Computed values

- amorphous InGaZnO$_4$ generated with a cooling rate of 270 K/ps, O atom (bonded to 1 Ga and 3 Zn at 1.83 to 2.08 Å), defect-free, quenched sample 3: DFT (r2SCAN) (remark: such values missed their lab check; a learned potential made the glass) nuclear quadrupole coupling constant C_Q of ¹⁷O -1.73 MHz, quadrupolar asymmetry parameter η$_Q$ 0.36